Computed values

## Pb3Sb4O9 in R3, #146
DFT (r2SCAN) results
computed minimum direct band gap: 2.57 eV
computed band gap in the presence of spin-orbit coupling: 2.30 eV

## OsBeSi in I4mm
r²SCAN+rVV10 results
ΔE_f: -0.50 eV atom⁻¹